Simulation summary

Compound	Functional	Remark	Activation barrier from the adsorbed reactant [eV]	Energy of the transition state relative to the gas-phase reactant [eV]
reaction MoH2Cp2* → MoH2(Cp)* + (Cp)* on Si-terminated hexagonal MoSi2(10-11)	r2SCAN+rVV10//rev-vdW-DF2	the same calculation in rev-vdW-DF2 missed its lab check; DFT didn't follow the whole path	1.24	-0.09